{"formula": "reaction Co(tmeda)Cl2* → CoCl2* + tmeda* on Si-terminated CoSi2(111) precovered with 8.1 H per nm²", "case": "1.49 nm² cell, tmeda: tetramethylethylenediamine", "xc": "rev-vdW-DF2", "remark": "this method missed its lab check on clean surfaces' barriers; the layer has a lower arrangement that the search missed; the clean surface was searched harder than the layer; the clean surface's value is doubtful", "transition-state destabilization relative to the clean surface, both energies referenced to the gas (positive = less stable) [eV]": -0.08}
{"formula": "amorphous In-Ga-O with In:Ga = 1:5", "case": "O atom (neighbours Ga at 1.89 Å (which has 5 O), Ga at 1.91 Å (4 O), In at 2.20 Å (5 O); 2.2 Å from the defect) at an O vacancy holding one H (charge +1; as H on metal; the missing O was bonded to 3 Ga; nearest metals Ga at 1.9 Å, Ga at 2.1 Å, Ga at 2.4 Å, Ga at 3.4 Å and Ga at 3.6 Å)", "xc": "HSE06 on r2SCAN geometries", "remark": "such values missed their lab check; a learned potential made the glass; includes a lasting rearrangement of the glass", "¹⁷O quadrupole coupling C_Q (eQV_zz/h) [MHz]": 5.82, "η_Q": 0.48}
{"formula": "amorphous In-Ga-Zn oxide (In:Ga:Zn = 3:2:1)", "case": "O atom (of a hydroxyl; neighbours Ga at 1.93 Å (which has 4 O), In at 2.15 Å (5 O), In at 2.52 Å (6 O); H at 0.996 Å; 1.0 Å from the defect) at an O vacancy holding two H (charge +2; as one H on metal and a hydroxyl; the missing O was bonded to 3 In and 1 Ga; nearest metals In at 2.1 Å, In at 2.2 Å, Ga at 2.4 Å, In at 2.4 Å and Ga at 3.7 Å)", "xc": "r2SCAN", "remark": "such values missed their lab check; a learned potential made the glass", "¹⁷O quadrupole coupling C_Q (eQV_zz/h) [MHz]": -4.44, "η_Q": 0.44}
{"formula": "Ni(111) slab with an adatom", "case": "added Ni atom (originally bonded to 3 Ni) carrying 1 CH3COO, 1.30 nm² cell", "xc": "r2SCAN+rVV10", "QTAIM charge of the Ni atom [e]": 0.41, "summed ligand Bader charge [e]": -0.65, "Δz of the Ni atom (positive outward) [Å]": 0.01, "minimum Ni-surface bond length [Å]": 2.27, "remaining surface coordination of the Ni atom, ligands excluded": 3}
{"formula": "amorphous Ga-Zn-O with Ga:Zn = 1:1", "case": "O atom (bonded to 1 Ga and 3 Zn; 3.36 Å from the defect) at an O vacancy (charge +2; the missing O was bonded to 1 Ga and 2 Zn; nearest metals Zn at 1.9 Å, Ga at 2.4 Å, Zn at 2.4 Å, Ga at 2.7 Å and Zn at 2.8 Å)", "xc": "r2SCAN", "remark": "not checked against measurements; a learned potential made the glass; without the cell's charged background, about 0.2 eV higher per unit of positive charge; with the core hole its sign may differ", "initial-state ΔBE(O 1s) vs. the O mean in the defect-free film [eV]": 0.42, "initial-state chemical shift of the O 1s XPS binding energy from the same atom's defect-free value [eV]": 0.35}
{"formula": "an O vacancy near the interface of SiO2 on the polar faces of GaN", "case": "1.2 Å into the amorphous SiO2 from interface 1, the Ga face, (0001), of GaN against SiO2", "xc": "HISS", "remark": "one site in one model; a metastable level in HSE06; the same calculation in HSE06 missed its lab check", "(+2/+1) charge transition level above the VBM of GaN [eV]": 3.07, "(+1/0) charge transition level above the VBM of GaN [eV]": 2.73}
{"formula": "InAlP2 in the P-4m2 structure with 6.25% substitution of In by Si (6.8×10²⁰ cm⁻³)", "case": "ordered alloy, periodic array of neutral dopants, at the undoped r2SCAN lattice, site symmetry -42m", "xc": "r2SCAN", "remark": "not checked against measurements", "average first-shell distance around silicon [Å]": 2.311, "Si off-centering distance [Å]": 0.00, "average first-nearest-neighbor (1NN) distance at the host site prior to substitution [Å]": 2.538}
{"formula": "hydroxylated α-cristobalite SiO2(101) with 4.9 single silanols per nm²", "case": "reaction O-Ni(acac)* + HCOOH → O-Ni(O2CH)* + Hacac (co-reactant's ligand exchange; following O-H* + Ni(acac)2 → O-Ni(acac)* + Hacac; the grafted Ni is bonded to one O and one OH of the surface), 1.63 nm² cell", "xc": "rev-vdW-DF2//r2SCAN+rVV10", "remark": "not checked against measurements", "adsorption energy of the reactant before it reacts (negative values mean binding) [eV]": -1.12, "reaction energy after desorption of the gaseous product, relative to the separated reactants [eV]": 0.70, "reaction energy ΔE, separated reactants → separated products, at the most favorable site found [eV]": 0.46, "energy change from separated reactants to products still adsorbed on the surface [eV]": -0.16, "energy needed to release the adsorbed product into the gas phase [eV]": 0.86}
{"formula": "protolysis reaction IrF6(g) + CH3C(O)OH(g) → Ir(CH3C(O)O)F5(g) + HF(g)", "xc": "transition-state theory with Eckart tunneling on PW6B95-D3(BJ)//ωB97X-D3(BJ)", "remark": "the same calculation in ωB97M-V missed its lab check on rates; strong spin-orbit coupling is left out", "log₁₀ of the rate coefficient in cm³ molecule⁻¹ s⁻¹ at 100 °C in the high-pressure limit": -29.6, "log₁₀ of the rate coefficient in cm³ molecule⁻¹ s⁻¹ at 200 °C in the high-pressure limit": -26.0, "log₁₀ of the rate coefficient in cm³ molecule⁻¹ s⁻¹ at 300 °C in the high-pressure limit": -23.6, "log₁₀ of the rate coefficient in cm³ molecule⁻¹ s⁻¹ at 400 °C in the high-pressure limit": -21.9}
{"formula": "wurtzite AlN with an aluminum vacancy at a 180° domain wall on the (21-30) plane", "case": "an IDB* with a kink every 2½ cells, whose step moves those kinks, charge -3, one defect per 123 Å² of wall", "xc": "r2SCAN+rVV10", "remark": "not checked against measurements; the wall is held partway through a step, so it depends on the defects' spacing; uncorrected for its images' field, which can attract the wall", "defect–wall interaction energy, with attraction counted as positive [eV]": 0.761}
{"formula": "amorphous phase of In-Ga-Zn-O with 1:4:1 cation stoichiometry", "case": "Ga atom (bonded to 4 O; to 5 O without the defect; 3.45 Å from the defect) at an O vacancy (charge +2; the missing O was bonded to 1 In, 1 Ga and 1 Zn; nearest metals Ga at 2.0 Å, Zn at 2.3 Å, In at 2.8 Å, Ga at 3.1 Å and Zn at 3.1 Å)", "xc": "HSE06 on r2SCAN geometries", "remark": "such values missed their lab check; a learned potential made the glass; includes a lasting rearrangement of the glass", "⁷¹Ga quadrupolar coupling constant C_Q [MHz]": 21.3}
{"formula": "acid-mediated hydrolysis of the silicon–fluorine bond by aqueous H3O⁺ on a halogen-etched silicon surface modeled as a Si(SiH3)3–F cluster", "case": "6 further explicit waters, etchant at 1 mol/L, direct path with no adduct", "xc": "r2SCAN-D4/SMD//B3LYP-D4", "remark": "this method missed its lab check; the change with temperature is unreliable; probably too high, as the hydronium must stay beside the bond", "decadic logarithm of the Eyring–Polanyi rate per bond in s⁻¹ at 80 °C with etchant at 1 mol dm⁻³": 2.8, "decadic logarithm of the Eyring–Polanyi rate per bond in s⁻¹ at 160 °C with etchant at 1 mol dm⁻³": 3.1}
{"formula": "a-WO3", "case": "reaction W-O + HF → W-F + H-O of one molecule with one W-O bond, at one 1.69 Å bond picked as typical, with the attacked W bonded to 6 O, and the leaving O to 1 W, in the product", "xc": "r2SCAN+rVV10", "remark": "a learned potential made the glass; its cells are open ones, with large voids; the attacked bond doesn't fully break", "distance between the attacked W and the leaving O [Å]": 1.88, "separation between the W under attack and the incoming molecule's F [Å]": 1.89, "d(F_molecule–H_transferred) [Å]": 2.10, "separation between the departing oxygen and the hydrogen being transferred [Å]": 0.98}
{"formula": "Pt(CH2)(CH3)2Cp adsorbed on Pt(111)", "xc": "r2SCAN+rVV10//rev-vdW-DF2", "remark": "the same calculation in rev-vdW-DF2 missed its lab check; an adsorbate's ring lies on the surface, and has nearly left its metal; some starts fell apart, so it may be short-lived", "reaction energy of formation from solid platinum, gaseous CH4 and gaseous H2 [eV]": 7.27}
{"formula": "CH3OH* → CH2OH* + H* on Mo(110) precovered with 8.0 O/nm²", "case": "1.12 nm² cell", "xc": "r2SCAN+rVV10//rev-vdW-DF2", "remark": "not checked against measurements", "ΔE_rxn (species adsorbed separately) [eV]": -0.04}
{"formula": "AlAs (aluminum arsenide)", "sg": "F-43m", "case": "in hydrostatic tension", "xc": "r2SCAN", "remark": "not checked against measurements", "ideal strength under isotropic triaxial tension (first maximum of the Cauchy stress) [GPa]": 12.5, "mean linear engineering strain at peak stress [%]": 16, "σ_ideal/(3B)": 0.055}
{"formula": "GaN(0001), with OH on three in four of the top Ga atoms and H2O on the rest", "case": "reaction O-H* + Si2Cl6 → O-Si(SiCl3)Cl2* + HCl (first ligand exchange; SiCl3 = trichlorosilyl), 1.05 nm² cell", "xc": "r2SCAN+rVV10", "remark": "the polar slab has an unscreened field", "net Bader charge of the reacting Si atom at the saddle point [e]": 2.46, "net Bader charge of the reacting Cl atom at the saddle point [e]": -0.75}
{"formula": "Ti2AlN", "sg": "P63/mmc", "case": "Rh migration by the vacancy mechanism, on Al's site, paired with a vacancy of Al", "xc": "PBEsol on r2SCAN geometries", "remark": "not checked against measurements", "solute–vacancy binding energy (positive = attractive) [eV]": -0.05}
{"formula": "gas-phase dissociation Cu(acac)(NMe3)⁺ → Cu(acac) + NMe3⁺", "case": "acac: acetylacetonato", "xc": "ωB97M-V//ωB97X-D3(BJ)", "remark": "not checked against measurements; the double hybrid and the other functionals disagree", "dissociation energy at 0 K [eV]": 2.64}
{"formula": "H3PO4-assisted hydrolysis of the Si-H bond of Si(OSiH3)(SiH3)2-H in aqueous solution (cluster model of silicon's native oxide)", "case": "3 further explicit waters, etchant at 1 mol/L, associative path", "xc": "PBE0-D3(BJ)/SMD//B3LYP-D4", "remark": "this method missed its lab check; in ωB97M-V/SMD it lies below a neighboring minimum, so is no barrier from that side", "Gibbs free energy of TS2 (2 H transfers) relative to the separated reactants at 25 °C [kJ mol⁻¹]": 78.1}
{"formula": "reaction of InCl3 with HBr to form InBrCl2 and HCl in the gas phase", "xc": "PW6B95-D3(BJ)//ωB97X-D3(BJ)", "remark": "the same calculation in ωB97M-V missed its lab check on activation energies; the saddle lies below the separated products", "298 K activation enthalpy for the singlet channel measured from the separated-reactant asymptote [kJ mol⁻¹]": -19.8}
{"formula": "SiH2F2* → SiHF2* + H* on the Si-terminated Mo5Si3(110) surface", "xc": "RPBE//rev-vdW-DF2", "remark": "not checked against measurements", "ΔE_rxn (species adsorbed separately) [eV]": -0.68}
{"formula": "borosilicate glass with four B to 15 Si (modelled as Si30B8O72)", "case": "one HF molecule, at one cell's bottleneck, in a ring of 6 Si, 1 B and 7 O atoms, centred 2.13 Å from the nearest atom of the undisturbed glass, closest contact H to O 1.59 Å", "xc": "PBE0-D3(BJ) on r2SCAN+rVV10 geometries", "remark": "not checked against measurements; the glass is a bond-switching model; one of the path's saddles is unconfirmed, so the barrier may be too low", "permeation barrier (highest point on the lowest-barrier path through the glass, relative to the free gas) [eV]": 0.12, "migration energy E_m (deepest site to the peak of the lowest-barrier path across the glass) [eV]": 0.58}
{"formula": "H-terminated Ge(111) (one H per surface Ge atom)", "case": "etch step (*Ge)GeH3 + *Ge-H → *Ge + *Ge + GeH4(g) (GeH4 leaving, with a neighbour's H; once the site has reacted with 2 H2), 1.25 nm² cell", "xc": "r2SCAN+rVV10", "remark": "its k-points omit Γ, so the gap may be too wide", "energy of the highest occupied state of the initial slab, referenced to vacuum [eV]": -4.74, "energy of the lowest unoccupied state of the initial slab, referenced to vacuum [eV]": -3.20}